DFT results

Compound  Space group  Functional  Elastic stiffness coefficient c44 [GPa]  VRH Poisson's ratio  Polycrystalline longitudinal sound velocity [km/s]  Polycrystalline transverse sound velocity [km/s]  Debye temperature Θ_D from the average sound velocity [K]
TaMoN2  P-6m2  PET-OMat-S (machine-learned potential)  160.9  0.279  7.062  3.911  591.3